First-principles data

Q: What does r2SCAN+rVV10 give for Mo(C$_6$H$_6$)$_2$ adsorbed on Si-CH$_3$-terminated a-SiO$_2$ (4.1 Si-CH$_3$ nm⁻²) (coverage 0.69 per nm², intact) (remark: one small patch, and a learned potential made the glass)?
A: The shortest nonbonded distance from H of the adsorbed species to O of the substrate surface is 2.57 Å.

Q: What does r2SCAN+rVV10 give for B$_2$H$_6$ on an a-Al$_2$O$_3$ surface with an OH density of 7.2 nm⁻² (coverage 0.90 per nm², intact) (remark: one small patch, and a learned potential made the glass; the surface is metastable, as it has a lower form; at best metastable, as a reacted form is lower in r2SCAN+rVV10)?
A: The shortest nonbonded distance from H of the adsorbed species to O of the substrate surface is 2.33 Å and the largest B-H bond length change upon adsorption is 0.020 Å.